[r2SCAN+rVV10] KCdGeAs₂ in P1̄, No. 2: density ρ = 4.79 g cm⁻³, energy above the convex hull of competing phases = -23 meV/atom, cohesive energy E_c = 2.88 eV per atom
[DFT (r2SCAN)] Li₂Ga₅ in P4/mmm, No. 123: density ρ = 5.22 g cm⁻³, energy above the convex hull of competing phases = 152 meV/atom, cohesive energy E_c = 2.59 eV per atom, electronic density of states at the Fermi level N(E_F) = 0.32 per eV per atom
[DFT (r2SCAN)] SrGaSiH in P-3m1: density ρ = 4.11 g cm⁻³, energy above the convex hull of competing phases = 9 meV/atom, cohesive energy E_c = 3.41 eV per atom
[r2SCAN+U] Na₅Ni₃F₁₈ in C2, No. 5: density ρ = 3.09 g cm⁻³, energy above the convex hull of competing phases = 32 meV/atom, electronic density of states at the Fermi level N(E_F) = 0.49 per eV per atom
[DFT-PBE] Dy₃MgRh₃ in R3̄, No. 148: density ρ = 9.68 g cm⁻³, electronic density of states at the Fermi level N(E_F) = 0.41 per eV per atom
[DFT-PBE] Pd₂TlBi in P4/nmm, No. 129: density ρ = 10.64 g cm⁻³, energy above the convex hull of competing phases = 198 meV/atom, cohesive energy E_c = 3.04 eV per atom, electronic density of states at the Fermi level N(E_F) = 0.62 per eV per atom
[DFT-PBEsol] LiSrVO4 in I-4: density ρ = 3.69 g cm⁻³
[DFT (r2SCAN)] Au₂TiAl in Fm3̄m, No. 225: density ρ = 11.81 g cm⁻³, cohesive energy E_c = 4.24 eV per atom, electronic density of states at the Fermi level N(E_F) = 0.45 per eV per atom
[r2SCAN+U] MgFeF6 in Cmmm: density ρ = 3.28 g cm⁻³
[DFT (r2SCAN)] K₂(BF₄)Cl in P4̄m2, No. 115: density ρ = 2.21 g cm⁻³
[DFT (r2SCAN)] TiN in Pm-3m: density ρ = 4.41 g cm⁻³, energy above the convex hull of competing phases = 1105 meV/atom, cohesive energy E_c = 5.57 eV per atom, electronic density of states at the Fermi level N(E_F) = 0.48 per eV per atom [lab value: TiN (Fm-3m): density = 5.43 g/cm³ (theoretical density); TiN (NaCl type, Fm-3m): cohesive energy = 6.6 eV per atom]
[DFT (r2SCAN)] Mg2Cu3Si in P63/mmc: density ρ = 5.30 g cm⁻³, cohesive energy E_c = 3.54 eV per atom, electronic density of states at the Fermi level N(E_F) = 0.205 per eV per atom
[r2SCAN+rVV10] PbCrO₃ in R3̄, No. 148: density ρ = 7.13 g cm⁻³, energy above the convex hull of competing phases = 81 meV/atom, cohesive energy E_c = 4.90 eV per atom, electronic density of states at the Fermi level N(E_F) = 0.18 per eV per atom
[DFT (r2SCAN)] Cs₂BaP₂O₇ in C2, No. 5: density ρ = 4.26 g cm⁻³, energy above the convex hull of competing phases = 7 meV/atom, cohesive energy E_c = 5.20 eV per atom
[DFT (r2SCAN)] YOsGa₂ in Cmcm, No. 63: density ρ = 9.46 g cm⁻³, energy above the convex hull of competing phases = 122 meV/atom, cohesive energy E_c = 4.94 eV per atom, electronic density of states at the Fermi level N(E_F) = 0.67 per eV per atom
[r2SCAN+rVV10] ordered RbFe₂Se₁.₅S₁.₅ in Pm, No. 6: density ρ = 4.10 g cm⁻³, energy above the convex hull of competing phases = 1 meV/atom, cohesive energy E_c = 4.08 eV per atom
[r2SCAN+D4] (C₁₂H₈Cl)Cl in P2₁, No. 4: density ρ = 1.53 g cm⁻³, energy above the convex hull of competing phases = 250 meV/atom
[DFT (r2SCAN)] Rh2MoO6 in P2: density ρ = 7.00 g cm⁻³, energy above the convex hull of competing phases = 25 meV/atom, cohesive energy E_c = 5.13 eV per atom
[DFT (r2SCAN)] NbMoNi₆ in Pmm2, No. 25: density ρ = 9.53 g cm⁻³, energy above the convex hull of competing phases = -3 meV/atom, cohesive energy E_c = 5.17 eV per atom, electronic density of states at the Fermi level N(E_F) = 0.67 per eV per atom
[r2SCAN+rVV10] CdAsBr₂ in P3̄m1, No. 164: density ρ = 5.21 g cm⁻³, cohesive energy E_c = 2.58 eV per atom
[DFT (r2SCAN)] MoN in I4₁md, No. 109: density ρ = 9.08 g cm⁻³, cohesive energy E_c = 5.65 eV per atom, electronic density of states at the Fermi level N(E_F) = 0.393 per eV per atom [lab value: MoN (hexagonal): density = 9.2 g/cm³ (298 K)]
[r2SCAN+D3] S3Cl in C2/m: density ρ = 2.08 g cm⁻³
[DFT-PBE] Li₇Sn in R3̄m, No. 166: density ρ = 1.86 g cm⁻³, cohesive energy E_c = 2.02 eV per atom, electronic density of states at the Fermi level N(E_F) = 0.27 per eV per atom
[r2SCAN+rVV10] YbScAs in I4/mmm, No. 139: density ρ = 7.20 g cm⁻³, energy above the convex hull of competing phases = 21 meV/atom, cohesive energy E_c = 4.33 eV per atom, electronic density of states at the Fermi level N(E_F) = 0.67 per eV per atom